How well do first-principles methods describe eakerite (Ca2Al2SnSi6O18(OH)2·2H2O)?

Density
- calculated, DFT-r2SCAN: 2.89 g/cm³
- measured: 2.93 g/cm³ (eakerite, calculated from X-ray cell)
- measured: 2.931 g/cm³ (eakerite, single crystal, calculated from X-ray cell)